Compound; Space group; Case; Theory; Remark; Result
Sc₃Ir₂Sn₃; P6̄2m; -; AM05; -; density of states within about 0.2 eV of the Fermi energy 0.350 states/eV per atom
CrC; Fm3̄m; under biaxial strain of -1.6% in the (110) plane; PBEsol; -; "density of states within about 0.2 eV of the Fermi energy 1.042 states/eV per atom; ⟨v_F⟩ 2.939 10⁵ m/s; spin polarization near the Fermi level 30.62 %; largest atomic spin magnetic moment 0.519 μB; E(ε) − E(0) 6.760 meV per atom; half-trace of the in-plane stress tensor (compression negative) -8.272 GPa"
MgScPdNi; F4̄3m; -; PBEsol; -; "density of states within about 0.2 eV of the Fermi energy 0.640 states/eV per atom; ⟨v_F⟩ 5.450 10⁵ m/s; G_H 34.65 GPa; Hill Young's modulus E_H 94.16 GPa; elastic modulus C11 134.8 GPa; elastic modulus C12 99.26 GPa"
Sn₂In₂STe₄; P3̄m1; -; LAK; -; density of states within about 0.2 eV of the Fermi energy 0.050 states/eV per atom
SrCaZn; P4/nmm; -; HSE06; -; "density of states within about 0.2 eV of the Fermi energy 0.849 states/eV per atom; G_H 8.82 GPa; Hill Young's modulus E_H 23.16 GPa; elastic modulus C11 26.57 GPa; elastic modulus C12 18.91 GPa; elastic modulus C13 14.94 GPa"
Cu2AuIn; P4/mmm; -; SCAN+rVV10; -; "density of states within about 0.2 eV of the Fermi energy 0.267 states/eV per atom; ⟨v_F⟩ 11.35 10⁵ m/s"
Hf₃VC₄; Pm3̄m; -; LDA; -; density of states within about 0.2 eV of the Fermi energy 0.322 states/eV per atom
Ru₂NiAl₃; P4/mmm; -; MS-PBEl; -; density of states within about 0.2 eV of the Fermi energy 0.541 states/eV per atom
hexagonal close-packed Ir; -; under biaxial strain of +1.2% in the (112̄0) plane; r²SCAN+SOC; -; "density of states within about 0.2 eV of the Fermi energy 1.168 states/eV per atom; ⟨v_F⟩ 4.949 10⁵ m/s"
TiNb₂Pt; Ama2; -; r²SCAN+SOC; -; density of states within about 0.2 eV of the Fermi energy 0.624 states/eV per atom
L10 AuCu; -; [100] axis strained uniaxially by +1%; LDA; -; "density of states within about 0.2 eV of the Fermi energy 0.262 states/eV per atom; ⟨v_F⟩ 11.06 10⁵ m/s"
TaVGe; Imma; -; HSE06; -; density of states within about 0.2 eV of the Fermi energy 0.381 states/eV per atom
AlSe; Fm3̄m; lattice parameters set to InSe values; HSE06; -; "density of states within about 0.2 eV of the Fermi energy 0.494 states/eV per atom; ⟨v_F⟩ 7.949 10⁵ m/s"
MgTaF6; Fm-3m; -; r²SCAN+rVV10; -; density of states within about 0.2 eV of the Fermi energy 1.678 states/eV per atom
ordered Ta₀.₂₅Nb₀.₇₅; Cmcm; lattice parameters set to TaW₃ values; PBEsol; -; density of states within about 0.2 eV of the Fermi energy 1.266 states/eV per atom
BaCuZn₂; R3m; -; OFR2; -; "density of states within about 0.2 eV of the Fermi energy 0.583 states/eV per atom; ⟨v_F⟩ 5.224 10⁵ m/s"
Re₂MoS₄Se₂; P6̄m2; -; LDA; -; "density of states within about 0.2 eV of the Fermi energy 0.629 states/eV per atom; largest atomic spin magnetic moment 0.000 μB"
TiTaNbIr; F-43m; -; r2SCAN; -; "density of states within about 0.2 eV of the Fermi energy 0.762 states/eV per atom; ⟨v_F⟩ 3.619 10⁵ m/s; isotropically averaged Drude plasma energy 4.997 eV; ⟨ρλ⟩ (orientational average) 9.820 10⁻¹⁶ Ω m²"
CaPt4Ag; F-43m; -; WC; -; density of states within about 0.2 eV of the Fermi energy 0.582 states/eV per atom
TiPd; P4/nmm; -; HSE06; doubtful: the average over energy may be far from the value at the Fermi level itself, and can even change the other way; density of states within about 0.2 eV of the Fermi energy 0.595 states/eV per atom
CrMn₂Ni; Fm3̄m; under biaxial strain of +1.2% in the (001) plane; LDA; doubtful; "density of states within about 0.2 eV of the Fermi energy 1.342 states/eV per atom; ⟨v_F⟩ 1.817 10⁵ m/s; spin polarization near the Fermi level -46.48 %; largest atomic spin magnetic moment 1.878 μB; E(ε) − E(0) 1.364 meV per atom; half-trace of the in-plane stress tensor (compression negative) 2.030 GPa"
ordered Ba₀.₅Ca₀.₅; Fd3̄m; lattice parameters set to BaSr values; HSE06; -; density of states within about 0.2 eV of the Fermi energy 1.363 states/eV per atom
PbGe; P3m1; -; vdW-DF3-opt1; -; density of states within about 0.2 eV of the Fermi energy 0.440 states/eV per atom
Ti2WAl3; Cmmm; -; HSE06; -; "density of states within about 0.2 eV of the Fermi energy 0.556 states/eV per atom; G_H 67.40 GPa; Hill Young's modulus E_H 175.0 GPa; VRH Poisson's ratio 0.298; longitudinal sound velocity v_l (polycrystalline) 6.053 km/s; transverse sound velocity v_t of the polycrystalline aggregate 3.244 km/s"
WPt₂Cu; P4/mmm; under biaxial strain of +0.75% in the (100) plane; HISS+SOC; -; "density of states within about 0.2 eV of the Fermi energy 0.285 states/eV per atom; ⟨v_F⟩ 7.356 10⁵ m/s; E(ε) − E(0) 2.489 meV per atom; half-trace of the in-plane stress tensor (compression negative) 3.575 GPa"
Cu2CdGeSeTe3; Cm; -0.75% biaxial strain in the (001) plane; optB86b-vdW; -; density of states within about 0.2 eV of the Fermi energy 0.053 states/eV per atom
BaMn₂BiAs; I4mm; -; PBEsol; not the ground state; "density of states within about 0.2 eV of the Fermi energy 0.646 states/eV per atom; spin polarization near the Fermi level -21.36 %; G_H 35.77 GPa; Hill Young's modulus E_H 90.61 GPa; elastic modulus C11 107.2 GPa; elastic modulus C12 50.18 GPa"
Ti₃Nb; Cmcm; -; r²SCAN+D3(BJ)-ATM+SOC; -; density of states within about 0.2 eV of the Fermi energy 1.087 states/eV per atom
Sc₄GeSe₂Te; P2/m; -; PBEsol; -; "density of states within about 0.2 eV of the Fermi energy 0.409 states/eV per atom; G_H 48.75 GPa; Hill Young's modulus E_H 121.7 GPa; VRH Poisson's ratio 0.248; longitudinal sound velocity v_l (polycrystalline) 5.237 km/s; transverse sound velocity v_t of the polycrystalline aggregate 3.033 km/s"
ScNb₂Mg; P4/mmm; -; HISS; doubtful: the average over energy may be far from the value at the Fermi level itself, and can even change the other way; density of states within about 0.2 eV of the Fermi energy 0.771 states/eV per atom
RhCu; Pm-3m; -; r2SCAN; -; "density of states within about 0.2 eV of the Fermi energy 0.771 states/eV per atom; ⟨v_F⟩ 4.394 10⁵ m/s; spin polarization near the Fermi level -63.84 %; largest atomic spin magnetic moment 0.992 μB"
NiCu₂Sn₄; C2/m; +2% strain along the [001] axis, no transverse cell relaxation; r2SCAN; -; "density of states within about 0.2 eV of the Fermi energy 0.344 states/eV per atom; E(ε) − E(0) 3.440 meV per atom; longitudinal stress in uniaxial tension (+) or compression (−) 2.776 GPa"